Calculated properties

[hybrid DFT (HSE06)] MnPdF5 in P-1, triclinic: calculated lowest direct bandgap = 2.88 eV
[PBE0] NaLi2AlF6 in P42/n, tetragonal: calculated lowest direct bandgap = 11.11 eV, density = 2.98 g/cm³, energy relative to competing phases = 25 meV/atom